DFT results

CdK2Cl4 (space group C2/m)
functional: LMBJ
electron effective mass: 0.71 electron masses

NbCaSr2O6 (space group C2/m)
functional: GGA-PBEsol
density of states within about 0.2 eV of the Fermi level: 1.115 states/eV per atom

CoPbBaGe2 (space group I4mm), cell parameters taken from BaPbRhGe2
functional: vdW-DF2
density of states within about 0.2 eV of the Fermi level: 0.822 states/eV per atom

In3Se2S (space group P3m1)
functional: SG4
electron effective mass: 0.10 electron masses

Y4GeBiSe2 (space group Imma), pressurized to 1 GPa
functional: r²SCAN
lattice constant a: 8.371 Å
lattice constant b: 8.401 Å
lattice constant c: 11.87 Å
density: 6.329 g/cm³
mean distance to the nearest neighbour: 2.924 Å
shortest distance from Se to its first shell of neighbours: 2.912 Å

Fe6NiCo (space group Cmmm), +2.25% [010]/[100] shear strain
functional: r2SCAN+rVV10
density of states within about 0.2 eV of the Fermi level: 0.595 states/eV per atom
spin polarisation near the Fermi level: -55.85 %
largest spin moment on one atom: 2.856 μB

NbZrSiGe (space group Pmmm), under biaxial strain of +0.5% in the (100) plane
functional: optB88-vdW
density of states within about 0.2 eV of the Fermi level: 0.574 states/eV per atom
mean Fermi velocity: 5.321 10⁵ m/s

Ga2AlIn3P3Sb3 (space group P31m), P31m configuration, 33% heteroatomic pairs
functional: N12
volume: 26.7 Å³ per atom

Sn3SeSTe (space group C2/c)
functional: SCAN
remark: doubtful: it includes the strain energy of another functional's geometry
formation energy: -0.27 eV per atom

KAlSeS (space group P-1), P-1 order with 43% unlike pairs
functional: HSE
volume: 29.4 Å³ per atom

Ag2Ba (space group Cmmm)
functional: GGA-PBEsol
formation energy: -0.24 eV per atom

PdNiSrSi (space group P-3m1)
functional: HSE
remark: doubtful: it includes the strain energy of another functional's geometry
energy relative to the R3m structure: 1.17 meV/atom

SnIrSe4 (space group P2/m)
functional: MACE-MPA-0 (machine-learned potential)
remark: doubtful: it includes the strain energy of another functional's geometry
formation energy: -0.32 eV per atom

ScB4N5 (space group I-4)
functional: HSE
volume: 7.1 Å³ per atom

ordered Ga0.5In0.5P0.5As0.5 (space group Pmm2)
functional: HSE
density: 4.991 g/cm³
mean distance to the nearest neighbour: 2.458 Å
lattice constant a: 4.063 Å
lattice constant b: 4.088 Å
lattice constant c: 5.818 Å
mean distance from the In site to its 4 nearest neighbours: 2.572 Å

Zr2PdCu (space group P4/mmm)
functional: PET-OMAD-S (machine-learned potential)
remark: without LO-TO splitting
highest zone-center phonon: 210 cm⁻¹